{"compound": "Mg3N8Ta3Ti", "space_group": "R-3m, no. 166", "system": "neutral antisite Ta on the Mg sublattice (Ta_Mg), 30-atom supercell", "method": "HSE06", "remark": "doubtful: the average over energy may be far from the value at the Fermi level itself, and can even change the other way", "density of electronic states g(E) within roughly 0.4 eV on either side of the Fermi level [states/eV per atom]": 0.178}
{"compound": "KLi2LuSb2", "space_group": "P-3m1", "system": "(11-20) surface, 9.2 Å film", "method": "HSE06", "surface energy [J/m²]": 0.5}
{"compound": "Ba5La3S8", "space_group": "R-3m, no. 166", "system": "Sr on the Ba site (Sr_Ba) (site 2 of 3), 1 of 10 replaced", "method": "r²SCAN", "substitutional energy [eV]": -0.2}
{"compound": "hafnium trisulphide (HfS3)", "space_group": "P21/m, no. 11", "system": "Au on the S site (Au_S) (site 1 of 3), 1 of 24 replaced", "method": "HSE06+D3(BJ)", "calculated energy gap between occupied and unoccupied states [eV]": 0.000}
{"compound": "CrFeTa2", "space_group": "Fm-3m, no. 225", "method": "PBEsol", "cell length a [angstrom]": 6.070}
{"compound": "Au5Hf", "space_group": "C2/m, no. 12", "system": "(110) slab, slab thickness = 14.4 Å", "method": "TM", "density of electronic states g(E) within roughly 0.2 eV on either side of the Fermi level [states/eV per atom]": 0.426}
{"compound": "tritin tetraoxide (Sn3O4)", "space_group": "P21/c, no. 14", "system": "Ir on the Sn site (Ir_Sn) (6-fold site), 1 of 12 replaced", "method": "HSE06", "remark": "doubtful: it includes the strain energy of another functional's geometry", "substitutional energy [eV]": 3.2}
{"compound": "Lu5O12SbTe", "space_group": "P1, no. 1", "method": "HSE06+D3", "mixing enthalpy with respect to R-3 Sb6TeO12 and R-3 Lu6TeO12 [meV per atom]": 23.24}
{"compound": "Au2NiSc3", "space_group": "P-3m1, no. 164", "system": "(10-10) slab, slab thickness = 12.1 Å", "method": "HSEsol", "remark": "doubtful: it includes the strain energy of another functional's geometry", "surface energy [J/m²]": 1.5}
{"compound": "Ni4Si4Zr3", "space_group": "Immm, no. 71", "system": "Hf on the Zr site (Hf_Zr) (12-fold site), 1 of 9 replaced", "method": "HSE06", "substitutional energy [eV]": 0.1}
{"compound": "Nb2Te", "space_group": "P4/nmm, no. 129", "method": "LDA", "density of electronic states g(E) within roughly 0.4 eV on either side of the Fermi level [states/eV per atom]": 0.687}
{"compound": "yttrium oxytungstate (Y2WO6)", "space_group": "P42/mnm, no. 136", "system": "Ca on the Y site (Ca_Y), 1 of 8 replaced", "method": "r²SCAN", "substitutional energy [eV]": 4.0}